Calculated properties

Sn2GeSe6 [P-31m], (0001)-plane biaxial strain: +1.2% | r²SCAN0 | calculated minimum vertical band gap: 2.274 eV
As2Se3 [C2/m] | HSE06@PBE | calculated minimum vertical band gap: 1.119 eV; vs measured: As2Se3 (phase not stated): smallest direct gap = 2.2 eV (single crystal, optical absorption and photoconduction)
Mo4SSe7 [P3m1] | PBE0@PBE | calculated minimum vertical band gap: 2.117 eV
KCsHCl [P4mm], under uniaxial strain of +2.4% in the [001] direction | GW (G0W0@PBE) | calculated minimum vertical band gap: 5.599 eV
cubic perovskite TiPbO3 | GW (G0W0@PBE) | calculated minimum vertical band gap: 2.847 eV
ZrBaO3 [I4/mcm], under uniaxial strain of -1.5% in the [001] direction | GW (G0W0@PBEsol) | calculated minimum vertical band gap: 4.750 eV; vs measured: unstrained ZrBaO3 (cubic perovskite, Pm-3m): smallest direct gap = 5.3 eV (Gamma-Gamma)
CdMgSTe [P3m1] | WC | calculated minimum vertical band gap: 0.530 eV
HgCd2S3 [I-4m2] | HSE06@PBE | calculated minimum vertical band gap: 1.434 eV
Si5Ge3 [P-43m] | GW (G0W0@PBEsol) | calculated minimum vertical band gap: 0.876 eV
BaKI3 [R-3] | PBE | calculated minimum vertical band gap: 4.109 eV
corundum-type In2O3 | r2SCAN | calculated minimum vertical band gap: 1.879 eV; vs measured: In2O3 (Ia-3): band gap = 2.6 eV
ZnCl2, sheet, -2% biaxial strain in its plane | PBE | calculated minimum vertical band gap: 4.565 eV